Calculated properties

Q: What does GGA-PBEsol give for 3-atom Mn cluster on clean Si(100), p(2×2) asymmetric-dimer reconstruction (before reaction with the surface) (remark: the same calculation in r2SCAN+rVV10 missed its lab check; an atom lies within the surface; may include a change of the surface itself; the heaped form may be barely stable, or a saddle; the flat form isn't level)?
A: The energy difference between heaped or upright and flat-lying structures (former minus latter) is 0.44 eV.